Within r²SCAN, the La2O (01-12) surface (#166) is found to have a specific surface energy of 0.60 J/m².
S3Sc4 (#65) was studied in r²SCAN, where its volume per atom equals 19.2 A^3/atom.
The point defect Na_Ti in O2Ti-II was studied in the study of a defect in HSE06 (with r2SCAN's lattice and size correction), where its donor ionisation energy EC − ED calculated with HSE06 equals 2.96 eV, its acceptor transition level of the defect above the valence band maximum (HSE06) equals 1.26 eV and its ionisation energy of the defect's deepest level with respect to the nearer band edge (HSE06) equals 1.26 eV.
Ga4K2O7 (#162) was studied in HSE, where its computed bandgap equals 4.89 eV.
Within r²SCAN, the Ca3MgTe4 (01-18) surface (#166) is found to have a specific surface energy of 0.32 J/m².
Within r²SCAN, Ge2O6Ti (#15) is found to have a calculated density of 4.15 g/cm^3, a signed distance to the hull of all other phases (positive above) of 51 meV/atom and a cohesive energy Ec of 5.55 eV atom⁻¹.
the AsCuHfSi (102) surface (#129) was studied in r²SCAN, where its specific surface energy equals 1.36 J/m².
Within r2SCAN+rVV10, the GaO6Sc3 (111) surface (#206) is found to have an ionization potential (semilocal DFT) of 6.80 eV and an EA (semi-local DFT) of 3.54 eV.
Within r²SCAN, Fe3MnSc2 (#166) is found to have a magnetization M of 0.00 Bohr magnetons per atom.
Within r2SCANh, BiInO3 (#33) is found to have a computed Eg^dir of 4.33 eV, a calculated density of 8.79 g/cm^3 and a signed distance to the hull of all other phases (positive above) of 34 meV/atom.
Within r²SCAN, the (210) surface of HfAs2 (Pnma) is found to have an E_ads(F) from r2SCAN of -2.005 eV.
Within r2SCAN+U, scaled to measurement, F8In2Zn3 (#12) is found to have a Mn²⁺ emission energy (r2SCAN+U) of 2.00 eV.
BCu2GaSe4 (#82) was studied in r²SCAN, where its minimum site-exchange energy of two unlike atoms equals 0.40 eV.
Within HSE, CaNbO4 (#2) is found to have a computed Eg^dir of 4.79 eV, a calculated density of 3.86 g/cm^3 and a signed distance to the hull of all other phases (positive above) of 54 meV/atom.
Within r2SCAN+rVV10, In9Ni4Pr11 (#65) (remark: 4f moments left out) is found to have a magnetization M of 0.00 Bohr magnetons per atom.
Within r2SCAN+rVV10, Ag2GeTe4Zn (#82) is found to have a computed bandgap of 0.43 eV.
the CdGaSbTe (01-18) surface (#160) was studied in band alignment in G0W0 (on r2SCAN's bands), where its G₀W₀ ionization energy (IE) of the lowest-energy facet equals 5.55 eV and its G0W0 electron affinity equals 4.84 eV.
Within r²SCAN, interstitial Li in alpha-Al2O3 (R-3c) (remark: may include the filling of a band) is found to have an interstitial lithium binding energy of -4.24 eV and a single-Li insertion potential of -4.24 V.
NaTl-type LiZn was studied in r²SCAN, where its magnetization M equals 0.00 Bohr magnetons per atom.
Within r2SCAN, against HSE06's band edges, the point defect O_i in O6ScY3 (#148) is found to have a donor level below the CBM of 5.32 eV and an acceptor level above the VBM of 2.43 eV.
B2Na2Se7 (#15) was studied in r²SCAN, where its bulk modulus K equals 21 GPa.
wurtzite MgSe (P63mc) was studied in an optimally tuned hybrid with spin-orbit coupling, where its computed bandgap equals 4.82 eV. Measurements on MgSe (zincblende, F-43m) find a band gap of 4.0 eV.
Cu2PbTm2 (#127) was studied in r²SCAN, where its heat of formation equals -0.43 eV atom⁻¹.
Within r2SCAN+rVV10, LiSr2Rh (R3m) is found to have a calculated density of 3.81 g/cm^3, a signed distance to the hull of all other phases (positive above) of 30 meV/atom, a cohesive energy Ec of 2.94 eV atom⁻¹ and a D(EF) of 0.28 per eV per atom.
the N4Sr4Ti (10-1) surface (#2) was studied in r²SCAN, where its ionization energy equals 1.95 eV.
Within r²SCAN, Pr2MgPd2 (P4/mbm) is found to have a calculated density of 7.06 g/cm^3, a signed distance to the hull of all other phases (positive above) of 5 meV/atom and a D(EF) of 0.64 per eV per atom.
Within r2SCAN+rVV10, the Ag2HfTe3 (60-1) surface (#12) is found to have a specific surface energy of 0.39 J/m².
S2ScTl (#194) was studied in the study of doping limits (r2SCAN, against HSE06's band edges), where its n-type Fermi-level pinning position below the conduction band edge equals 0.42 eV and its p-type doping limit above the VBM equals -0.93 eV.
Within r²SCAN, Ge4Ni15Zn (#123) is found to have a heat of formation of -0.22 eV atom⁻¹.
Within HSE06+D3, InScTe3 (#36) is found to have a computed bandgap of 1.01 eV.
Within r2SCAN+U, olivine GeMgMnO4 is found to have a formation energy of a surface O vacancy of 3.80 eV.
Within r²SCAN, Al24MoO48Y7 (#5) is found to have a volume per atom of 10.6 A^3/atom.